Computed values

formula  case  method  remark  net Cu growth per cycle (300 °C) [atoms/nm²]  net Cu growth per cycle (400 °C) [atoms/nm²]
[CuI]3 + (CH3)3CNH2 thermal ALD of Cu on an Cu(111) substrate  doses: 10 Pa for 2 s then 100 Pa for 10 s, with 5 s purges  a mean-field microkinetic model on RPBE//rev-vdW-DF2 (worse than guessing on published processes)  this model missed its lab check; growth may be false or begin too cold, as the functionals may put it too far downhill; unlimited, CVD-like growth from an endless supply of gas  0.20  8.1